First-principles data

crystal; symmetry; functional; net moment [μB/atom]
hexagonal HfPRu; -; r2SCAN; 0.00
ClMn; Cmcm, no. 63; r2SCAN+U+rVV10; 0.00